DFT (r2SCAN) gives Li₇Np₂N₆ [Cmmm] an energy of formation of -0.95 eV/atom. DFT-PBE gives ScCo3Be2 [P6/mmm] an energy of formation of -0.27 eV/atom.